{"compound": "wurtz-stannite CdLi2SiS4", "system": "antisite silicon on the lithium sublattice", "method": "r2SCAN with HSE06 band edges", "free-to-bound emission linewidth at 300 K (electron capture in charge state +3) [eV]": 0.51}